## InAlAs2(110)/CoSi interface
DFT-r2SCAN results
interface energy: 1.65 J/m²

## N-terminated diamond(111)/Ta2C interface
DFT-r2SCAN results
interface energy: 2.82 J/m²

## AlGaSb2(110)/Nb3Sb interface
DFT-r2SCAN results
interface energy: 0.97 J/m²

## InAlAs2(001)/LuSi interface
DFT-r2SCAN results
interface energy: 0.00 J/m²

## AlN(000-1)/WC interface
DFT-r2SCAN results
interface energy: 4.23 J/m²

## H-terminated diamond(001)/ZrCr2 interface
DFT-r2SCAN results
interface energy: 2.70 J/m²

## AlN(10-10)/Pd3B interface
DFT-r2SCAN results
interface energy: 1.96 J/m²

## β-Ga2O3(010)/VB2 interface
DFT-r2SCAN results
interface energy: 2.25 J/m²

## Si(110)/PtBi interface
DFT-r2SCAN results
interface energy: 0.04 J/m²

## Sn on Si(110)
DFT-r2SCAN results
interface energy: 0.57 J/m²

## GaN(0001)/NbZn3 interface
DFT-r2SCAN results
interface energy: 1.11 J/m²

## RuO2 on AlGaN2(000-1)
DFT-r2SCAN results
interface energy: -2.11 J/m²